DFT results

Compound & Method & Remark & log10 of the forward rate constant in s⁻¹ at 200 °C, per site at unit coverages & log10 of the forward rate constant in s⁻¹ at 300 °C, per site at unit coverages & log10 of the forward rate constant in s⁻¹ at 400 °C, per site at unit coverages & log10 k$_{b}$ (s⁻¹ per site, unit coverages) at 300 °C \\
\hline
reaction MoCp2Cl2* + Si(CH3)3* → MoCp2Cl* + SiCl(CH3)3* on Mo(110) & harmonic transition-state theory on r²SCAN+rVV10//rev-vdW-DF2 & the same calculation in rev-vdW-DF2 missed its lab check on barriers; the barrier may be far too high, as the path may not begin at the reactant's lowest pose & -18.9 & -13.2 & -9.3 & -28.6 \\